DFT results

Calculations on cesium cadmium scandium fluoride (Cs2Cd3ScF12) [R-3m, no. 166] with DFT (r2SCAN) yield a principal component of the electric field gradient at the cesium site of -1.80 ×10²¹ V/m², a quadrupole asymmetry parameter for cesium of 0.00, a Cs quadrupolar coupling magnitude of 0.150 MHz, a position of the highest-frequency peak in the cesium NQR spectrum of 0.032 MHz, a principal component of the electric field gradient at the cadmium site of -3.43 ×10²¹ V/m² and a quadrupole asymmetry parameter for cadmium of 0.41.